Calculated properties

## silver atom replacing nickel at the Σ3 [1-10](112) symmetric tilt grain boundary in NiAl of CsCl type, substituting on the most compressed Ni site, one solute atom per 0.80 nm²
DFT-r2SCAN results
remark: not checked against measurements
E_seg relative to a substitutional site in bulk NiAl (negative if bound): 0.13 eV